formula	space group	method	remark	wavenumber of the most intense infrared band in the 770–1250 cm⁻¹ region [cm⁻¹]
O13Si4Ta2	P321	DFT-r2SCAN	with a line 100% as strong at 902 cm⁻¹	936